DFT results

compound, symmetry, case, method, remark, result
YCo2B2, Fmmm, -, DFT-PBEsol, -, density of states within about 0.4 eV of the Fermi level 0.382 states/eV per atom
InGaAsBi, Pmm2, "neutral In-on-Bi antisite, under +2.4% of biaxial strain in the (100) plane ({100} on the underlying tetragonal axes), 32-atom cell", DFT-PBE, -, density of states within about 0.4 eV of the Fermi level 0.203 states/eV per atom
TaWSSe3, P3m1, "neutral S-site vacancy, 24-site supercell", optB88-vdW, doubtful, density of states within about 0.4 eV of the Fermi level 0.256 states/eV per atom
Bi2FeRuO6, R3, -, DFT-PBEsol, -, density of states within about 0.4 eV of the Fermi level 0.694 states/eV per atom; spin polarisation near the Fermi level -3.71 %; largest spin moment on one atom 3.598 μB